| compound | symmetry | functional | largest atomic moment [μB] | magnetisation [T] | lead of parallel spins over the best other order [meV per magnetic atom] | measured |
|---|---|---|---|---|---|---|
| Na2Ca3V2F12 | Cm | r²SCAN+U | 2.20 | 0.00 | -72 | - |
| α-manganese sulfate | - | r²SCAN+U | 4.25 | 0.00 | -4 | ordered moment 4.8 μB (orthorhombic, for Mn, 4.2 K) |